Computed values

formula & space group & case & theory & remark & result \\
\hline
Ru (ruthenium) & #225 & Pt_Ru at the (111) CTB & r2SCAN & - & Bader charge of Pt at the site nearest the fault plane -0.56 e; nearest-neighbor distance of Pt on the site nearest the fault plane 2.687 Å; Bader charge of Pt far from the fault -0.57 e; distance between Pt and its closest neighboring atom, far from the fault 2.708 Å; V_rel (far from the fault) 1.6 Å3 \\
gaseous IrMeCl3 & - & name: trichloro(methyl)iridium & ωB97X-D3(BJ) & - & minimum Cl atomic spin population (Hirshfeld) 0.08; maximum Hirshfeld atomic spin population for Cl 0.13 \\
Cl2 adsorbed on fluorinated α-Al2O3(0001), with 15.3 bridging F per nm² & - & coverage 0.73 per nm², intact & HSE06-D3//r2SCAN+rVV10 & not checked against measurements & adsorption energy (negative if bound) -0.23 eV \\
rearranged GeH4⁺ → GeH3⁺ + H (gas phase) & - & - & ωB97M-V//ωB97X-D3(BJ) & not checked against measurements & dissociation energy (T = 0 K) 1.25 eV \\
thermal ALD of RhSi on Si-terminated MnP-type RhSi(011) (axes b < a < c) from RhCp(CO)2, then SiHCl3, then H2 & - & doses: 10 Pa for 2 s then 100 Pa for 10 s then 100 Pa for 10 s, with 5 s purges & a mean-field microkinetic model on rev-vdW-DF2 (worse than guessing on published processes) & this model missed its lab check; the model has no sink for the precursor's carbon, so any that stays limits growth; some by-products' volatility is assumed; no growth of RhSi, with solid C favoured; that may be false, as this functional puts deposition too far uphill & net growth per cycle (GPC) of Rh at 100 °C 0.00 atoms/nm²; net growth per cycle (GPC) of Si at 100 °C 0.00 atoms/nm² \\
amorphous In-Zn-O with In:Zn = 2:1 & - & O atom (bonded to 3 In and 1 Zn; 2.90 Å from the defect) at interstitial H (charge -1; as H on metal; nearest metals Zn at 1.7 Å, In at 2.0 Å, Zn at 2.7 Å, In at 2.8 Å and In at 3.2 Å) & r2SCAN & not checked against measurements; a learned potential made the glass; usually not the lowest form at this charge; without the cell's charged background, about 0.2 eV higher per unit of positive charge; with the core hole its sign may differ & initial-state O 1s core-level shift (CLS) from the mean O binding energy in the defect-free film 0.11 eV; O 1s BE shift (initial state only, same atom, defective minus pristine) 0.17 eV \\
amorphous In-Ga-O with In:Ga = 1:5 & - & O atom (bonded to 1 In and 2 Ga at 1.81 to 2.07 Å), sample 2, generated by quenching, no defect introduced & LAK on r2SCAN geometries & such values missed their lab check; a learned potential made the glass & ¹⁷O NMR quadrupolar coupling parameter C_Q 4.95 MHz \\
α-cristobalite SiO2(101) surface with 4.9 single silanol groups per nm² & - & C atom (in a molecule with no bond to the surface; bonded to 2 H, N and C) of intact adsorbed BuNH2, adsorption density 0.61 nm⁻² & r2SCAN+rVV10 & - & C-H bond length (min) 1.09 Å; largest bonded C–H distance 1.10 Å; C–N bond length 1.48 Å; C-C bond distance 1.52 Å; height along the surface normal, measured from the adsorbate-free slab's topmost heavy atom 1.4 Å \\